DFT results

Compound  Space group  System  Functional  Typical Y–Y nearest-neighbor distance [Å]  Typical shortest Y–Al distance for each Y atom [Å]  Typical Al–Al nearest-neighbor distance [Å]
Al3Y  P63/mmc  randomly placed Al vacancies, 6.2 per 100 lattice sites, or 8% of the Al sites  DFT-PBEsol  4.18  3.01  2.74